Calculated properties

When Mn3Fe3PtNi intermetallic (space group No. 99) is calculated with r2SCAN, the total magnetic moment per atom is 2.64 Bohr magnetons per atom.

When neutral iron on the strontium site in lithium strontium iron nitride (LiSr2Fe2N3) (space group No. 15) (32-atom cell, chemical potentials of the pure elements) is calculated with PBEsol, the ΔE_f is 3.75 eV.

We ran r2SCAN on HfZr2Tl6Ga3 intermetallic (space group No. 69) and found that its computed bandgap energy is 0.00 eV.

We ran r2SCAN on a neutral gallium vacancy defect in indium gallium aluminum arsenide (In3Ga4AlAs8) (space group No. 38) (32-atom cell, chemical potentials of the pure elements) and found that its ΔE_f is 3.58 eV.

We ran PBEsol on the (100) surface of Zn7Al (space group I4/mmm) (7.7 Å film) and found that its vacuum work function is 4.51 eV.

When a neutral S interstitial in InGaS2 (space group I4/mcm) (32-atom cell, from the pure elements) is calculated with r²SCAN+SOC (remark: doubtful: it includes the strain energy of another functional's geometry), the ΔE_f is 1.76 eV.

We ran r2SCAN on neutral aluminum on the rhodium site in TiRh4Zn2Al intermetallic (space group No. 123) (32-atom supercell) and found that its DOS near E_F (about ±0.4 eV) is 0.273 states/eV per atom.

We ran BEEF-vdW on silicon incorporated on the gallium sublattice in Ir3Ga2Al intermetallic (space group No. 123) (sublattice concentration 1/8) (remark: doubtful: the average over energy may be far from the value at the Fermi level itself, and can even change the other way) and found that its DOS near E_F (about ±0.4 eV) is 0.299 states/eV per atom.

When the (100) surface of Li4OBr2 (space group I4/mmm) (9.7 Å film) is calculated with HSE06, the E_vac − E_CBM is 1.53 eV.

When the (110) surface of ZrCoNiSn (space group F-43m) (8.8 Å film) is calculated with r2SCAN, the vacuum work function is 3.95 eV.

We ran PBEsol on BIn3P4 (space group No. 25) and found that its formation energy from the elements is -0.06 eV per atom.

We ran PBEsol on the (100) surface of BaAl2Ge2 (space group I4/mmm) (6.4 Å film) and found that its vacuum work function is 3.86 eV.

We ran HSE03 on a neutral zinc vacancy defect in Sc4Ir2PdZn intermetallic (space group No. 166) (32-atom supercell) and found that its DOS near E_F (about ±0.4 eV) is 0.445 states/eV per atom.

When a (10-10)-oriented surface of PdNi3 intermetallic (space group No. 166) (t_film = 3.7 Å) is calculated with PBEsol, the γ_surf is 2.28 J/m2.

When a (100) thin film of Al2BP3 (~7 Å thick, indexed on the ordered crystal's axes, outermost P replaced by Sb) is calculated with LDA, the E_vac − E_CBM is 4.95 eV.

We ran rMS-RPBEl on sodium scandium chromium selenide (Na2ScCrSe4) (space group No. 10) and found that its highest spin magnetic moment among all atomic sites is 3.105 Bohr magnetons.